crystal  symmetry  case  functional  remark  result
RuCaC  P4/nmm  -  HSE06  -  computed band-gap energy 0.00 eV
Cu2Au9Fe  P4/mmm  -  PBEsol  -  ΔEf 0.04 eV/atom
RhIrMn3Se8  Cm  at 1 GPa  PBEsol  not the ground state  V/N 19.8 Å3/atom
TiW2NiSi4  Pm  -  PBEsol  -  V/N 13.5 Å3/atom
Al2In6Ba  P4/mmm  -  HSE06  -  computed band-gap energy 0.00 eV
ordered Ta0.5Nb0.5N  Pmma  -  TM  -  computed band-gap energy 0.00 eV
InBSbAs  Pmm2  -  HSE06  -  density of electronic states g(E) within roughly 0.4 eV on either side of the Fermi level 0.096 states/eV per atom
Cu3Pb  Pmmn  -  PBEsol  -  density of electronic states g(E) within roughly 0.2 eV on either side of the Fermi level 0.289 states/eV per atom